Calculated properties

La<sub>6</sub>IrSn<sub>2</sub> in #189, (10-10) surface, 22.0 Å thick by DFT (PBEsol) => density of states within about 0.2 eV of the Fermi level 1.096 states/eV per atom
CaLaN<sub>4</sub> in #5, neutral La antisite on the Ca site, 24-site supercell by r2SCAN meta-GGA => density of states within about 0.4 eV of the Fermi level 0.456 states/eV per atom